Computed values

Within PBEsol ΔSCF on r2SCAN+rVV10 geometries, a Ge atom (in GeH3; bonded to 3 H, and to Si and Ti of the surface) of reacted GeH4 (split into GeH3 (on Si and Ti) and H (on Si and Ti)) on clean C54-TiSi2(001) (coverage 0.64 per nm²) (remark: not checked against measurements; the thin slab distorts; the surface is metastable, as it has a lower form; a 3p hole stands in for the 3d one; other products may be lower) is found to have a work-function-corrected Ge 3d5/2 binding energy shift vs. Ge with 4 bonded H neighbours in GeH4 vapour (Φ of the adsorbate-free surface added) of -3.23 eV.